Computed values

We ran r2SCAN ΔSCF on r2SCAN+rVV10 geometries on an F atom (bonded to 3 In of the surface) of reacted MoF6 (split into F5MoO (with O from the slab, on In) and F (on In)) on bare bixbyite In2O3(111) (coverage 0.56 per nm²) (remark: not checked against measurements; other products may be lower) and found that its F 1s binding energy shift relative to F bonded to Mo in gas-phase MoF6 is -3.49 eV, its initial-state contribution to the F 1s core-level shift relative to F bonded to Mo in gas-phase MoF6 is -2.20 eV and its final-state relaxation contribution to the F 1s chemical shift from fluorine bonded to molybdenum in the free MoF6 molecule is -1.29 eV.
We ran r2SCAN ΔSCF on r2SCAN+rVV10 geometries on an F atom (bonded to Ta; one of 2 alike) of intact adsorbed TaF5 on bare α-Al2O3(0001) (coverage 0.73 per nm²) (remark: not checked against measurements) and found that its core-level F 1s binding-energy shift relative to F bonded to Ta in gaseous TaF5, a mean over 5 such atoms is -3.22 eV, its F 1s CLS, initial-state component, relative to F bonded to Ta in TaF5(g), 5-atom mean is -1.76 eV and its final-state effect on the F 1s BE shift, referenced to F bonded to Ta in the gas-phase TaF5 molecule (average of 5 such atoms) is -1.46 eV.
We ran r2SCAN ΔSCF on r2SCAN+rVV10 geometries on an F atom (bonded to Ge of the surface; F-surface Ge 1.79 Å) of reacted XeF2 (split into Xe (with no bond to the surface) and 2 × F (on Ge)) on H/Ge(100)-(2×1) (1 ML, one H per dimer atom) (at a coverage of 0.78/nm²) (remark: not checked against measurements; other products may be lower) and found that its F 1s binding energy shift relative to F bonded to Xe in gas-phase XeF2 is -2.17 eV, its initial-state contribution to the F 1s core-level shift relative to F bonded to Xe in gas-phase XeF2 is -0.37 eV and its final-state relaxation contribution to the F 1s chemical shift from fluorine bonded to xenon in the free XeF2 molecule is -1.80 eV.